crystal & system & method & remark & barrier to jump into a neighbouring Nb vacancy [eV] & ΔQ relative to Nb self-diffusion (ΔEm − Eb, vacancy mechanism, Eb > 0 for attraction) [eV] \\
\hline
Sb atom occupying an Nb site in amorphous NbN & mean over sites & PBEsol on r2SCAN geometries & not checked against measurements; a learned potential made the glass; some hops end in hardly any well; sites were chosen for an easy hop of the host's atom & 0.71 & -1.45 \\